Q: What does HSE06 give for Nb on Si's site in beta-Si3N4 [P63/m] (charge 0, spin 1/2, about Cs symmetry, nucleus: Si with 4 N at 1.70 to 1.73 Å, 3.2 Å from the atom with the most spin) (remark: the isotropic part lacks core polarization)?
A: The ²⁹Si A-tensor principal component of least magnitude is -27.0 MHz, the ²⁹Si A-tensor principal component of second-largest magnitude is -27.2 MHz and the largest-magnitude principal component of A(²⁹Si) is -33.2 MHz.

Q: What does PBEsol on r²SCAN geometries give for interstitially incorporated Sb in amorphous Ir45Ta55 (initially placed in the largest voids and relaxed, averaged over sites) (remark: the same calculation in r2SCAN missed its lab check; a learned potential made the glass; single hops understate the barrier to diffusion)?
A: The activation energy of the lowest-barrier elementary jump is 1.65 eV.